NaAgTe in F-43m / r2SCAN meta-GGA / calculated smallest valence-to-conduction band gap at the same k-point: 0.975 eV
Hf$_{4}$Ge$_{3}$C in Pm$\bar{3}$m / r2SCAN meta-GGA (remark: doubtful: the cell and its end members may not have kept one structure) / ΔH$_{mix}$ relative to HfC (Fm$\bar{3}$m) and HfGe (Fm$\bar{3}$m): 322.7 meV/atom
intermetallic TaVNi$_{6}$ in Cmmm / r2SCAN meta-GGA / calculated density: 10.58 g/cm^3 / nearest-neighbor distance averaged over all atoms: 2.477 Å / lattice parameter a: 5.020 Å / lattice parameter b: 7.263 Å / cell length c: 5.027 Å / mean nearest-neighbour (NN) distance of tantalum for a coordination number of 12: 2.542 Å
intermetallic MgRhCu$_{2}$ in P4/mmm / r2SCAN meta-GGA / electronic density of states near the Fermi level (within about 0.4 eV): 0.494 states/eV per atom
lanthanum yttrium lutetium oxide (La$_{2}$YLuO$_{6}$) in P$\bar{6}$m2 / r2SCAN meta-GGA / hole effective mass (harmonic mean over directions): 1.707 m0 / highest Gamma-point phonon wavenumber of the calculated cell: 625.0 cm⁻¹ / ΔH$_{mix}$ relative to LaYO$_{3}$ (P$\bar{6}$m2) and LaLuO$_{3}$ (P$\bar{6}$m2): 1.987 meV/atom
calcium zirconium tin nitride (Ca$_{2}$ZrSnN$_{4}$) in P2/m, 2 GPa / HSE06 hybrid DFT (remark: without LO-TO splitting) / highest optical phonon frequency at Γ: 643 cm⁻¹
γ-TiAl in P4/mmm, under uniaxial strain of -3% in the [001] direction / BEEF-vdW / cell volume per atom: 16.0 Å³ per atom
Cd3SSeTe in Cm, #8 / Stillinger-Weber (force field) / B$_{0}$: 51 GPa
SrHSI in P63mc, on the lattice of SrHSBr / GGA-PBEsol (remark: doubtful: it relaxed to a cell whose proportions differ from the given one's by over 8%) / calculated smallest valence-to-conduction band gap at the same k-point: 3.615 eV
calcium vanadium nitride (Ca$_{2}$VN$_{3}$) in C2/c, with the lattice vectors of Ca$_{2}$NbN$_{3}$ / PET-OMat-S+D3(BJ) (machine-learned potential) / lowest zone-center optical phonon frequency (negative if imaginary): -238.2 cm⁻¹
half-Heusler HfPtGe, 15 GPa / PET-OMat-S (machine-learned potential) / average κ$_{L}$ at 300 K: 20.55 W/m·K / orientation-averaged phonon thermal conductivity at 300 K for isotopically pure material: 20.98 W/m·K
intermetallic ScPt$_{2}$In in I$\bar{4}$m2 / AM05 / cell volume per atom: 17.0 Å³ per atom